Simulation summary

ZrHfO<sub>4</sub> (Pc, no. 7), O vacancy, polar orthorhombic phase, Hf and Zr in alternate (001) planes, charge -1, spin 1/2, on the O site with 2 Hf and 2 Zr at a mean 2.19 Å, about C1 symmetry, nucleus: Zr with 6 O at 2.10 to 2.42 Å, with the most spin / PBEsol on HSE06 geometries (remark: hardly checked against measurements for such a metal; the orbital term is left out, and may be large; the isotropic part lacks core polarization) / anisotropic component (A∥ − A<sub>iso</sub>)/2 of the ⁹¹Zr hyperfine tensor: 7.16 MHz
baddeleyite (ZrO<sub>2</sub>), C substituting for O adjacent to the O vacancy, charge -1, spin 1/2, on the O site with 4 Zr at a mean 2.21 Å and the O site with 3 Zr at a mean 2.09 Å, about C1 symmetry, nucleus: Zr with 5 O at 2.11 to 2.20 Å and 1 C at 2.12 Å, 4.15 Å from the atom with the most spin / r2SCAN on HSE06 geometries (remark: hardly checked against measurements for such a metal; the orbital term is left out, and may be large; the isotropic part lacks core polarization; in a test radical the isotropic part was over 25% off the all-electron value) / anisotropic component (A∥ − A<sub>iso</sub>)/2 of the ⁹¹Zr hyperfine tensor: -5.00 MHz
zircon-type ZrSiO<sub>4</sub>, Zr vacancy, charge -3, spin 1/2, about Cs symmetry, nucleus: Zr with 8 O at 2.13 to 2.28 Å, 4.59 Å from the atom with the most spin / PBEsol on HSE06 geometries (remark: this charge is never the stable one; the state is in doubt; the isotropic part lacks core polarization) / anisotropic component (A∥ − A<sub>iso</sub>)/2 of the ⁹¹Zr hyperfine tensor: -0.05 MHz
low quartz (SiO<sub>2</sub>), Zr substituting for Si adjacent to the O vacancy, charge -1, spin 1/2, about C1 symmetry, nucleus: Zr with 3 O at 1.98 to 2.01 Å, part of the defect and with the most spin / HSE06 (remark: hardly checked against measurements for such a metal; the orbital term is left out, and may be large; the isotropic part lacks core polarization) / anisotropic component (A∥ − A<sub>iso</sub>)/2 of the ⁹¹Zr hyperfine tensor: 22.0 MHz